First-principles data

Calculations on a C atom (bonded to 1 F at 1.43 Å and 3 Si at 1.89 Å; bonded to the added F; 0.8 Å into the 4H-SiC from the interface at the C face (000-1) of 4H-SiC) at a C dangling bond (backed by three Si) with added F (charge 0; at the interface at the C face (000-1) of 4H-SiC) in a stack of SiO2 on the polar faces of 4H-SiC (model 3) with HSE06 ΔSCF (remark: atoms' shifts narrowly missed their lab check; one small model of the interface) yield a C 1s CLS vs. the mean BE inside defect-free 4H-SiC of 2.09 eV.

Calculations on a C atom (bonded to 3 H and B; one of 3 alike) of intact adsorbed BMe3 on surface-hydroxylated (0001) α-Al₂O₃ (areal density of bridging OH = 15.3 nm⁻²) (surface coverage 0.73 nm⁻²) with PBEsol ΔSCF on r²SCAN+rVV10 geometries (remark: not checked against measurements) yield a core-level C 1s binding-energy shift (relative to C bonded to 3 H and B in gaseous BMe3) of -1.98 eV.

With r²SCAN ΔSCF on r²SCAN+rVV10 geometries, we obtain for a C atom (in C4H13N2OTi; bonded to 3 H and N; one of 4 alike) of the adsorbed product of the step O-Ti(NMe2)3* + H2O → O-Ti(NMe2)2(OH)* + HNMe2 (earlier: Ti(NMe2)4 binds at O-H and loses NMe2 as HNMe2) on anatase TiO₂(001) hydroxylated to 4.7 terminal OH groups/nm² (surface coverage 0.78 nm⁻²) (remark: not checked against measurements; the real surface's full reconstruction is left out; the product may have lower forms) a C 1s photoemission binding-energy shift ΔEb from the C site bonded to 3 H and N in an isolated TDMAT molecule of -0.07 eV, an initial-state part of the C 1s shift (relative to C bonded to 3 H and N in gaseous Ti(NMe2)4) of 0.72 eV and a final-state (screening) part of the C 1s shift (relative to C bonded to 3 H and N in gaseous Ti(NMe2)4) of -0.79 eV.

With r²SCAN ΔSCF on r²SCAN+rVV10 geometries, we obtain for a C atom (in C5H9N2, which has no bond to the surface; bonded to 3 H and N; one of 2 alike) of reacted 1,3-dimethylimidazol-2-ylidene (turned into C5H9N2 (with H from the slab, with no bond to the surface)) on amorphous SiO2 with 4.1 OH per nm² (coverage 0.69 per nm²) (remark: not checked against measurements; one small patch, and a learned potential made the glass; the surface is metastable, as it has a lower form; other products may be lower) a core-level C 1s binding-energy shift (relative to C bonded to 3 H and N in gaseous IMe) of 0.46 eV, an initial-state part of the C 1s shift (relative to C bonded to 3 H and N in gaseous IMe) of 1.26 eV and a final-state (screening) part of the C 1s shift (relative to C bonded to 3 H and N in gaseous IMe) of -0.80 eV.

With HSE06 ΔSCF on r²SCAN geometries, we obtain for the O_C–B_C center in cubic diamond (carbon) (charge +1, atom: C with 3 C at 1.51 to 1.52 Å and 1 O at 1.63 Å, 1.6 Å from the defect) (remark: such values missed their lab check) a C 1s core-level shift (CLS) referenced to the ideal bulk crystal of 3.08 eV.

Calculations on a C atom (in C13H17HfO; bonded to H, 2 C and Hf, and to Ru of the surface; one of 2 alike) of reacted Hf(MeCp)2Me(OMe) (split into C13H17HfO (on Ru) and CH3 (on Ru)) on bare Ru(0001) surface (surface coverage 0.63 nm⁻²) with r²SCAN ΔSCF on r²SCAN+rVV10 geometries (remark: not checked against measurements; other products may be lower) yield a core-level C 1s binding-energy shift (relative to C bonded to H, 2 C and Hf in gaseous Hf(MeCp)2Me(OMe), 1.41, 1.42 and 2.54 Å from its heavy neighbours, after adding the adsorbate-free surface's work function) of -0.09 eV, an initial-state part of the C 1s shift (relative to C bonded to H, 2 C and Hf in gaseous Hf(MeCp)2Me(OMe), 1.41, 1.42 and 2.54 Å from its heavy neighbours, after adding the adsorbate-free surface's work function) of 2.25 eV and a final-state (screening) part of the C 1s shift (relative to C bonded to H, 2 C and Hf in gaseous Hf(MeCp)2Me(OMe), 1.41, 1.42 and 2.54 Å from its heavy neighbours, after adding the adsorbate-free surface's work function) of -2.34 eV.

Calculations on a C atom (in C9H24HfN3; bonded to 2 H, N and C; one of 3 alike) of the adsorbed product of the step O-H* + Hf(NEtMe)4 → O-Hf(NEtMe)3* + HNEtMe on (2×1)-reconstructed Si(100) surface with one Si–OH and one Si–H per dimer, all Si–OH on the same side of the row (surface coverage 0.85 nm⁻²) with r²SCAN ΔSCF on r²SCAN+rVV10 geometries (remark: not checked against measurements; the product may have lower forms) yield a XPS chemical shift of C 1s vs. C bonded to 2 H, N and C in Hf(NEtMe)4(g) of -0.78 eV, an initial-state part of the C 1s shift (relative to C bonded to 2 H, N and C in gaseous Hf(NEtMe)4) of 0.52 eV and a final-state (screening) part of the C 1s shift (relative to C bonded to 2 H, N and C in gaseous Hf(NEtMe)4) of -1.30 eV.

Calculations on a C atom (bonded to 3 H and N; C-N 1.48 Å) of intact adsorbed SiMe3(NMe2) on bare m-HfO₂(1̄11) surface (surface coverage 0.76 nm⁻²) with r²SCAN ΔSCF on r²SCAN+rVV10 geometries (remark: not checked against measurements) yield a C 1s core-electron binding energy (CEBE) relative to that of C with 3 H and one N as bonded neighbours in the free Me3SiNMe2 molecule of -0.13 eV, an initial-state C 1s CLS (ref.: C bonded to 3 H and N in gas-phase DMATMS) of 1.16 eV and a final-state contribution to the C 1s core-level shift relative to C bonded to 3 H and N in gas-phase SiMe3(NMe2) of -1.29 eV.

Calculations on a C atom (bonded to 3 H and C; one of 2 alike) of intact adsorbed SiH3(NEt2) on clean NiAl(110) (surface coverage 1.08 nm⁻²) with PBEsol ΔSCF on r²SCAN+rVV10 geometries (remark: not checked against measurements; the hole is probably overscreened in this small cell) yield a core-level C 1s binding-energy shift (relative to C bonded to 3 H and C in gaseous SiH3(NEt2), after adding the adsorbate-free surface's work function) of -0.68 eV.

Calculations on a C atom (bonded to 2 O and C) of intact adsorbed acetic acid on amorphous InGaZnO4 with 6.9 OH per nm² (coverage 0.86 per nm²) with PBEsol ΔSCF on r²SCAN+rVV10 geometries (remark: not checked against measurements; one small patch, and a learned potential made the glass; the surface is metastable, as it has a lower form; less sure, as electrons probably drifted into a level that the hole pulls down) yield a C 1s binding energy shift relative to C bonded to 2 O and C in gas-phase AcOH of -1.33 eV.

Calculations on a C atom (in C7H6O; bonded to H and 2 C; one of 5 alike) of reacted benzaldehyde (inserted into a surface Si-N bond) on amorphous Si₃N₄ with NH₂ and NH surface densities of 4.3 and 4.3 nm⁻², respectively (surface coverage 0.86 nm⁻²) with r²SCAN ΔSCF on r²SCAN+rVV10 geometries (remark: not checked against measurements; one small patch, and a learned potential made the glass; the surface is metastable, as it has a lower form; other products may be lower) yield a core-level C 1s binding-energy shift (relative to C bonded to H and 2 C in gaseous benzaldehyde, 1.38 and 1.39 Å from its heavy neighbours) of -1.17 eV, an initial-state part of the C 1s shift (relative to C bonded to H and 2 C in gaseous benzaldehyde, 1.38 and 1.39 Å from its heavy neighbours) of -0.24 eV and a final-state (screening) part of the C 1s shift (relative to C bonded to H and 2 C in gaseous benzaldehyde, 1.38 and 1.39 Å from its heavy neighbours) of -0.93 eV.

With RPBE ΔSCF on r²SCAN+rVV10 geometries, we obtain for a C atom (in C3H7Si; bonded to 2 H, C and Si) of reacted Si(nPr)Cl3 (split into C3H7Si (on W) and 3 × Cl (on W)) on bare W(110) surface (surface coverage 0.88 nm⁻²) (remark: not checked against measurements; other products may be lower) a core-level C 1s binding-energy shift (relative to C bonded to 2 H, C and Si in gaseous Si(nPr)Cl3, after adding the adsorbate-free surface's work function) of -1.82 eV.